Simulation summary

* SnO2 (tin dioxide) (space group #136), rutile structure, shear on the (001) plane in the [010] direction, remaining stresses relaxed to zero: r²SCAN length of the most stretched Sn–O bond at 0% shear strain 2.067 angstrom, length of the most stretched Sn–O bond at 1.4% shear strain 2.073 angstrom, length of the most stretched Sn–O bond at 3.5% shear strain 2.082 angstrom, length of the most stretched Sn–O bond at 7% shear strain 2.099 angstrom, length of the most stretched Sn–O bond at 10.5% shear strain 2.116 angstrom, length of the most stretched Sn–O bond at 14% shear strain 2.135 angstrom